Simulation summary

Calculations on SrO (P6_3/mmc) with r2SCAN+SOC yield an electron effective mass of 0.72 mₑ. Experiment gives SrO (Fm-3m) an electron mass of 0.77 m_e (polaron, Hall mobility).
With rVV10, we obtain for OsO2F4 (P6_1) (+1.5% biaxial strain in the (0001) plane, other dimensions held) an electron effective mass of 3.70 mₑ.